Calculations on HF₂⁻ attack on cluster-modeled low-k organosilicate (Si(CH₃)(OH)₂-CH₃) in water with Si-C bond rupture (dissociative (D) path, alternative to the lowest located, +3 explicit H2O, 1 M etchant) with PBE0-D3(BJ)/SMD//B3LYP-D4 (remark: this method missed its lab check; rough, as a constrained structure stands in for a saddle) yield a Gibbs free energy barrier at 25 °C (largest rise from the reactants or any preceding minimum) of 168.2 kJ/mol.
Calculations on the aqueous peroxyacetic-acid/HF oxidation of the Ge-Si bond in Ge(OH)₃-SiH₃ (a SiGe cluster model) (3 additional explicit water molecules, 1 M preassociated etchant, stepwise oxidation) with LC-ωPBE-D3(BJ)/SMD//B3LYP-D4 (remark: this method missed its lab check; ωB97M-V's barriers for Ge and SiGe are far above those from measured etch rates) yield a Gibbs free energy barrier at 25 °C (largest rise from the reactants or any preceding minimum, including off-path minima) of 79.8 kJ/mol and a common logarithm of the transition-state theory (TST) rate per bond per second with 1 molar pre-associated etchant at 25 °C of -1.2.
Calculations on the aqueous cleavage of the Ge-Ge bond of Ge(GeH3)2(OH)-GeH3 (a cluster model of germanium) by water (helped by H3PO4) (3 further explicit waters, etchant at 1 mol/L, direct path with no adduct) with r2SCAN-D4/SMD//B3LYP-D4 (remark: this method missed its lab check; ωB97M-V's barriers for Ge and SiGe are far above those from measured etch rates) yield a Gibbs free energy barrier at 25 °C (largest rise from the reactants or any preceding minimum) of 140.1 kJ/mol and a log10 of the Eyring rate constant per bond (s⁻¹) at 25 °C and 1 M etchant of -11.8.
With PBE0-D3(BJ)/SMD//B3LYP-D4, we obtain for the Si(OH)₃-GeH₃ + H₂SO₅ reaction in water (Si–Ge bond oxidation, cluster model of SiGe) (3 additional explicit water molecules, 1 M preassociated etchant, stepwise oxidation) (remark: this method missed its lab check; ωB97M-V's barriers for Ge and SiGe are far above those from measured etch rates) a Gibbs free energy barrier at 25 °C (largest rise from the reactants or any preceding minimum) of 69.2 kJ/mol and a common logarithm of the transition-state theory (TST) rate per bond per second with 1 molar pre-associated etchant at 25 °C of 0.7.
Calculations on the Si-N bond-breaking reaction in wet etching of silicon nitride by aqueous H₃PO₄ plus H₃O⁺ (cluster model Si(NHSiH₃)₂(NH₂)-NHSiH₃) (3 extra explicit H2O, [preassociated etchant] = 1 M, associative mechanism) with ωB97M-V/SMD//B3LYP-D4 (remark: this method missed its lab check; ωB97M-V's Si-N barriers are far below those from measured etch rates) yield a Gibbs free energy barrier at 25 °C (largest rise from the reactants or any preceding minimum) of 39.5 kJ/mol and a common logarithm of the transition-state theory (TST) rate per bond per second with 1 molar pre-associated etchant at 25 °C of 5.9.
Calculations on the aqueous cleavage of the Si-Sb bond of SiF3-SbH2 (a cluster model of antimony-doped silicon) by HF (microsolvated by 3 extra waters, 1 mol/L etchant, associative route) with LC-ωPBE-D3(BJ)/SMD//B3LYP-D4 (remark: this method missed its lab check) yield a Gibbs free energy barrier at 25 °C (largest rise from the reactants or any preceding minimum) of 56.5 kJ/mol and a log10 of the Eyring rate constant per bond (s⁻¹) at 25 °C and 1 M etchant of 2.9.
With ωB97M-V/SMD//B3LYP-D4, we obtain for the aqueous oxidation of the Si-Si bond of Si(OSiH3)(SiH3)(OH)-SiH3 (a cluster model of silicon with oxygen) by peracetic acid (3 further explicit waters, etchant at 1 mol/L, a second alternative to the lowest path found, one-step oxidation) (remark: this method missed its lab check) a Gibbs free energy barrier at 25 °C (largest rise from the reactants or any preceding minimum) of 84.7 kJ/mol.
Calculations on the reaction of the HF₂⁻ anion with WO₂(OH)–OWO₂OH (model compound for WO₃) that cleaves the W–O linkage in water (6 extra explicit H2O, [etchant] = 1 M, incoming ligand coordinates to the metal first) with ωB97M-V/C-PCM//B3LYP-D4 (remark: this method missed its lab check; the metal has fewer neighbors than in many solids, so may react far more easily than its film; the metal may hold too few waters; ωB97M-V's barriers on metals are below measured ones; forms with a further bridge, which can be much lower, were left out) yield a Gibbs free energy barrier at 25 °C (largest rise from the reactants or any preceding minimum) of 65.9 kJ/mol and a log10 of the Eyring rate constant per bond (s⁻¹) at 25 °C and 1 M etchant of 1.2.